r²SCAN+U predicts that ZnCrSiO5 (P-1) has a mean atomic volume of 10.7 A^3/atom.